Calculated properties

r2SCAN+U gives Cu2VO3(AsO4) [Cc] a theoretical density of 4.22 g/cm³ and an energy relative to competing phases of 3 meV per atom.
r2SCAN predicts that ZrSnSe4 [Imm2] has a theoretical density of 5.24 g/cm³, an energy relative to competing phases of 56 meV per atom and an atomization energy per atom of 4.12 eV per atom.
r2SCAN+rVV10 predicts that CaSeO4 [I41/a] has a theoretical density of 4.15 g/cm³, an energy relative to competing phases of -124 meV per atom and an atomization energy per atom of 4.60 eV per atom. Experiment gives it a density of 3.93 g/cm³ (tetragonal).
r2SCAN+rVV10 gives LuCuW2O8 [P2/c] a theoretical density of 8.65 g/cm³, an energy relative to competing phases of -1 meV per atom and an atomization energy per atom of 6.51 eV per atom.
r2SCAN predicts that α-Ta5Si3 [I4/mcm] has a theoretical density of 13.01 g/cm³, an energy relative to competing phases of 53 meV per atom, an atomization energy per atom of 7.34 eV per atom and a N(E_F) of 0.42 per eV per atom. As measured, Ta5Si3 (I4/mcm) has a density of 13.06 g/cm³ (X-ray).
r2SCAN gives Zn4O3S [I-42m] a theoretical density of 5.29 g/cm³, an energy relative to competing phases of 68 meV per atom and an atomization energy per atom of 3.58 eV per atom.
r2SCAN+U+rVV10 predicts that Li2Co3O6 [Cc] has a theoretical density of 4.95 g/cm³ and an energy relative to competing phases of 52 meV per atom.
PBEsol gives GaSiO3 [P-31m] a theoretical density of 4.22 g/cm³ and an energy relative to competing phases of 11 meV per atom.
r2SCAN gives LuInO3 [R-3] a theoretical density of 8.51 g/cm³, an energy relative to competing phases of 45 meV per atom and an atomization energy per atom of 5.86 eV per atom. In the lab, LuInO3 (P63cm) shows a density of 8.3 g/cm³.
r2SCAN+U gives Fe5O(PO4)3 [P21/m] a theoretical density of 3.74 g/cm³ and an energy relative to competing phases of 51 meV per atom.
r2SCAN gives Sc5Bi4Te [I4/m] a theoretical density of 7.36 g/cm³, an energy relative to competing phases of 12 meV per atom, an atomization energy per atom of 4.09 eV per atom and a N(E_F) of 0.30 per eV per atom.
r2SCAN gives Mg2B [P-3m1] a theoretical density of 2.07 g/cm³, an energy relative to competing phases of 22 meV per atom and a N(E_F) of 0.27 per eV per atom.
r2SCAN predicts that MgC2O4 [P21/c] has a theoretical density of 2.64 g/cm³, an energy relative to competing phases of 95 meV per atom and an atomization energy per atom of 5.82 eV per atom.
r2SCAN gives Sc2SnTe4 [Pnma] a theoretical density of 5.54 g/cm³, an energy relative to competing phases of 39 meV per atom and an atomization energy per atom of 3.98 eV per atom.
r2SCAN gives MnSc2S4 [Fd-3m] a theoretical density of 3.04 g/cm³, an energy relative to competing phases of -14 meV per atom and an atomization energy per atom of 5.20 eV per atom. As measured, it has a density of 3.03 g/cm³ (spinel).
r2SCAN gives CsPb3Bi [I4mm] a theoretical density of 7.99 g/cm³, an energy relative to competing phases of 7 meV per atom, an atomization energy per atom of 2.53 eV per atom and a N(E_F) of 0.40 per eV per atom.
r2SCAN+rVV10 gives Cu2ZnSiS4 [Pc] a theoretical density of 4.08 g/cm³, an energy relative to competing phases of -19 meV per atom and an atomization energy per atom of 4.06 eV per atom. Measurements on Cu2ZnSiS4 (orthorhombic wurtz-stannite, Pmn21) find a density of 3.97 g/cm³ (calculated from X-ray cell).
r2SCAN gives orthorhombic WB a theoretical density of 15.62 g/cm³, an energy relative to competing phases of 15 meV per atom, an atomization energy per atom of 7.44 eV per atom and a N(E_F) of 0.38 per eV per atom. Experiment gives it a density of 16 g/cm³ (β). Experiment gives WB (tetragonal, I41/amd) a cohesive energy of 7.73 eV per atom (atomization energy from thermochemical data at 298 K).
r2SCAN+rVV10 predicts that Sc2Mo [P4/nmm] has a theoretical density of 4.86 g/cm³, an energy relative to competing phases of 54 meV per atom, an atomization energy per atom of 4.76 eV per atom and a N(E_F) of 0.75 per eV per atom.
r2SCAN gives Pt2Mo-type MoNi2 [Immm] a theoretical density of 9.83 g/cm³, an energy relative to competing phases of 6 meV per atom, an atomization energy per atom of 5.02 eV per atom and a N(E_F) of 0.69 per eV per atom.
r2SCAN gives RbMoSbO6 [Imma] a theoretical density of 4.90 g/cm³, an energy relative to competing phases of 25 meV per atom and an atomization energy per atom of 4.83 eV per atom.
r2SCAN gives Sc4ZrN4 [I4/m] a theoretical density of 4.67 g/cm³, an energy relative to competing phases of 52 meV per atom, an atomization energy per atom of 6.44 eV per atom and a N(E_F) of 0.27 per eV per atom.
r2SCAN+rVV10 predicts that NaB3H8 [Pmmn] has a theoretical density of 1.04 g/cm³, an energy relative to competing phases of 62 meV per atom and an atomization energy per atom of 3.43 eV per atom.
r2SCAN+U gives Bi2NiO6 [P312] a theoretical density of 8.16 g/cm³ and an energy relative to competing phases of 92 meV per atom.
r2SCAN+U predicts that Cu4Mg2V6O21 [P1] has a theoretical density of 3.56 g/cm³ and an energy relative to competing phases of 5 meV per atom.
r2SCAN predicts that Nb5Bi [P42/mmc] has a theoretical density of 9.81 g/cm³, an energy relative to competing phases of -15 meV per atom, an atomization energy per atom of 5.79 eV per atom and a N(E_F) of 0.67 per eV per atom.
r2SCAN gives Sr2YTaO6 [I4/m] a theoretical density of 6.36 g/cm³, an energy relative to competing phases of 16 meV per atom and an atomization energy per atom of 6.73 eV per atom.
r2SCAN predicts that TmNiGe [Pnma] has a theoretical density of 9.85 g/cm³, an energy relative to competing phases of -50 meV per atom and a N(E_F) of 0.49 per eV per atom.
r2SCAN predicts that CuCd2GaSe4 [I-42m] has a theoretical density of 5.56 g/cm³, an energy relative to competing phases of 22 meV per atom and an atomization energy per atom of 3.02 eV per atom.
r2SCAN gives AlSiO3 [P-31m] a theoretical density of 3.19 g/cm³, an energy relative to competing phases of 82 meV per atom and an atomization energy per atom of 6.29 eV per atom.
r2SCAN gives Sr3CaIrO6 [R-3c] a theoretical density of 6.26 g/cm³, an energy relative to competing phases of -23 meV per atom and an atomization energy per atom of 5.44 eV per atom.
PBEsol gives YScS2 [R-3m] a theoretical density of 4.40 g/cm³, an energy relative to competing phases of 21 meV per atom and a N(E_F) of 0.48 per eV per atom.